Simulation summary

Ru (P63/mmc), Y on Ru's site at the I2 stacking fault on (0001) | r2SCAN meta-GGA (remark: this method missed its lab check; the reference site may not be converged) | Δγ per 1% of sites (dilute random solution estimate): -53.1 mJ/m²
Cu (Fm3̄m, cubic), Co on Cu's site at the intrinsic stacking fault on (111) | r2SCAN meta-GGA (remark: this method missed its lab check) | Δγ per 1% of sites (dilute random solution estimate): 6.0 mJ/m²